Calculated properties

Crystal; Symmetry; System; Functional; Remark; Result; expt.
Ti₈Ru₃Ag intermetallic; P4/mmm; -; GGA-PBEsol; without LO-TO splitting; highest phonon wavenumber at q = 0 (without LO–TO splitting) 333 cm⁻¹; -
ordered NbCoSi₀.₅Ge₀.₅; P4̄m2; uniaxially strained by +1.2% along [001]; HSE; -; calculated electronic band gap 1.6 eV; -
ordered BeCd₀.₅Hg₀.₅Se₂; I4̄2m; -; vdW-DF-cx; -; calculated electronic band gap 1.0 eV; -
InAlO₃ (indium aluminum oxide); R3c; -; GGA-PBEsol; -; electron band mass 0.28 m₀; -
Hg2Pb3S3Se2; Imm2; -; r²SCAN; -; V/N 26 Å3/atom; -
Zn6GaAl; Amm2; -; TASK; -; density of states N(E) averaged over approximately E_F ± 0.4 eV 0.254 states/eV per atom; -
cubic strontium molybdate(IV); -; -; AM05; -; calculated electronic band gap 0.0 eV; -
CuAgCdSiSe2Te2; C2; -; HSE; -; calculated electronic band gap 1.1 eV; -
copper cadmium germanium sulfide; Pmn2₁; at a pressure of 12 GPa; Hartree-Fock; -; "E_onset (α = 10 μm⁻¹) 9.551 eV; reflectance at 589 nm 10.72 %; refractive index at a wavelength of 589 nm 1.973; imaginary part of the refractive index at 589 nm 0.000; refractive index at a wavelength of 193 nm 2.141; imaginary part of the refractive index at 193 nm 0.000"; -
Cs4Tl4Te4SeS; P-1; -1.5% biaxial strain in the (001) plane; r²SCAN; -; "energy difference ΔE with respect to the unstrained lattice 1.418 meV atom⁻¹; avg. in-plane stress (+ = tension) -0.331 GPa"; -
3R-niobium disulfide; R3m; -; rVV10; -; E_form -1.2 eV/atom; NbS2 (phase not stated): formation enthalpy -356 kJ/mol (298.15 K)
InGaS2Se; Cm; -; r²SCAN; -; "isotropic aggregate V_S 1.942 km s⁻¹; elastic Debye temperature θ_D 219.7 K"; -